r2SCAN with HSE06 band edges predicts that a barium vacancy in Ba<sub>2</sub>Bi<sub>2</sub>O<sub>7</sub> (barium bismuth oxide) (Imma) (site 4c at 0.25 0.25 0.25, in equilibrium with the phases into which the crystal would decompose) has a defect formation energy at the valence band maximum (q = +2) of 0.11 eV, a defect formation energy at the valence band maximum (q = +1) of 1.27 eV and a defect formation energy at the valence band maximum (q = -2) of 5.25 eV.
r2SCAN+rVV10 with HSE06 band edges gives a hydrogen interstitial defect in SnCdCu<sub>2</sub>Te<sub>3</sub>S (Cm) (in the growth that favours it most) (remark: further charges may be stable) a defect formation energy at the valence band maximum (q = +1) of 1.16 eV and a defect formation energy at the valence band maximum (q = -1) of 2.39 eV.